Formula; Theory; Remark; Rhodium–hydrogen bond length in the adsorbate [Å]
RhHF₅ adsorbed on the Al/Rh-terminated RhAl(110) surface; rev-vdW-DF2; "the surface itself rearranges; some starts fell apart, so it may be short-lived"; 1.75